Calculated properties

Compound & Symmetry & Method & Bulk elastic modulus [GPa] \\
\hline
RhRu$_4$Ni$_3$ & P2/m, No. 10 & HSE06 & 287 \\